First-principles data

PET-OMat-S (machine-learned potential) predicts that In₆AsSb₅ (space group No. 25) has a min. optical phonon freq. at Γ (imag. as negative) of 29.11 cm^-1.
EAM (force field) predicts that TiW8 (space group I4/mmm) has a min. optical phonon freq. at Γ (imag. as negative) of 109.0 cm^-1.
PET-MAD-S 1.6 (machine-learned potential) gives Mo₄Pt₅Pd (space group No. 123) a min. optical phonon freq. at Γ (imag. as negative) of 39.61 cm^-1.
CHGNet 0.3.0 (machine-learned potential) predicts that CuPt-ordered Ga₂PAs (under an applied pressure of 1 GPa) has a min. optical phonon freq. at Γ (imag. as negative) of 52.55 cm^-1.
GGA-PBEsol gives RuPd₈ (space group No. 139) a min. optical phonon freq. at Γ (imag. as negative) of 121.2 cm^-1.
GGA-PBEsol predicts that BaLuTe₂Br (space group No. 123) has a min. optical phonon freq. at Γ (imag. as negative) of -39.23 cm^-1.
SevenNet-0 (machine-learned potential) gives NaPrRuH₆ (space group No. 216) a min. optical phonon freq. at Γ (imag. as negative) of 102.5 cm^-1.
MACE-MPA-0 (machine-learned potential) gives CoCuAl (space group I4mm) a min. optical phonon freq. at Γ (imag. as negative) of 178.0 cm^-1.
PET-OMat-S (machine-learned potential) predicts that Co₄Pd₄PtRu₄ (space group No. 87) has a min. optical phonon freq. at Γ (imag. as negative) of 78.96 cm^-1.
GGA-PBEsol predicts that CaN₆ (space group No. 11) has a min. optical phonon freq. at Γ (imag. as negative) of 52.01 cm^-1, an ε_∞ (isotropic average) of 3.209 and a mean long-wavelength refractive index of 1.792.
SevenNet-l3i5 (machine-learned potential) gives V₂PdSi₂ (space group No. 127) a min. optical phonon freq. at Γ (imag. as negative) of 110.0 cm^-1.
PBEsol+D3(BJ)-ATM gives SrGeCl₆ (space group No. 225) a min. optical phonon freq. at Γ (imag. as negative) of -57.79 cm^-1, an ε_∞ (isotropic average) of 2.850, a mean long-wavelength refractive index of 1.688 and an optical anisotropy Δn (n_e − n_o) of 0.000.
PET-OMAD-S+D3(BJ) (machine-learned potential) gives CH₃F₂NOS (space group No. 2) a min. optical phonon freq. at Γ (imag. as negative) of 55.19 cm^-1.
GGA-PBEsol gives CsLaS₂ (space group No. 166) (-0.8% isotropic strain within the (112̄0) plane) a min. optical phonon freq. at Γ (imag. as negative) of 57.03 cm^-1.
SevenNet-l3i5 (machine-learned potential) predicts that MnInF₆ (space group No. 166) has a min. optical phonon freq. at Γ (imag. as negative) of -116.2 cm^-1.
GGA-PBEsol predicts that Mg4Co8Al3Si (space group Pm-3m) has a min. optical phonon freq. at Γ (imag. as negative) of 140.8 cm^-1.
PET-OMat-S (machine-learned potential) predicts that Co₂NiPd (space group No. 129) has a min. optical phonon freq. at Γ (imag. as negative) of 74.55 cm^-1.
vdW-DF2 predicts that Cu2HgSiSe4 (space group I-42m) has a min. optical phonon freq. at Γ (imag. as negative) of 32.98 cm^-1.
r²SCAN predicts that β-beryllium monoxide has a min. optical phonon freq. at Γ (imag. as negative) of 189.1 cm^-1.
GGA-PBEsol gives wurtzite CdS (space group P63mc) (-2% biaxial strain in the (10-10) plane) a min. optical phonon freq. at Γ (imag. as negative) of 38.13 cm^-1.
rVV10 predicts that C₃F₆ (space group No. 2) (under an applied pressure of 2 GPa) has a min. optical phonon freq. at Γ (imag. as negative) of 51.41 cm^-1.
PET-OMat-S (machine-learned potential) predicts that NbIrSi (space group No. 216) has a min. optical phonon freq. at Γ (imag. as negative) of 236.8 cm^-1.
MACE-MPA-0 (machine-learned potential) predicts that Mg₂Hg₂S₃Se (space group No. 35) has a min. optical phonon freq. at Γ (imag. as negative) of 18.83 cm^-1.
rigid-ion Morse (force field) gives Ba3Ti2O7 (space group Imm2) (remark: doubtful) a min. optical phonon freq. at Γ (imag. as negative) of 74.88 cm^-1.
PET-OMat-S (machine-learned potential) predicts that NiRuCu₆ (space group No. 123) has a min. optical phonon freq. at Γ (imag. as negative) of 108.0 cm^-1.
GGA-PBEsol gives La4InGa3O12 (space group P-1) a min. optical phonon freq. at Γ (imag. as negative) of 83.96 cm^-1.
SevenNet-l3i5 (machine-learned potential) predicts that CsMg₂Zn₂As₃ (space group No. 47) has a min. optical phonon freq. at Γ (imag. as negative) of 34.95 cm^-1.
rVV10 gives C₄H₄N₈O₂ (space group No. 14) a min. optical phonon freq. at Γ (imag. as negative) of 50.76 cm^-1.
PET-OMat-S (machine-learned potential) gives IrNiCu9Al (space group P3m1) a min. optical phonon freq. at Γ (imag. as negative) of 54.15 cm^-1.
rVV10 gives C₉H₁₁NS₃ (space group No. 1) a min. optical phonon freq. at Γ (imag. as negative) of 56.58 cm^-1.
PET-MAD-S 1.6 (machine-learned potential) predicts that Y2Ru3Cu (space group R-3m) has a min. optical phonon freq. at Γ (imag. as negative) of 81.06 cm^-1.
PET-OMAD-S+D3(BJ) (machine-learned potential) predicts that HfMo₂O₈ (hafnium molybdate) (space group No. 164) has a min. optical phonon freq. at Γ (imag. as negative) of 12.65 cm^-1.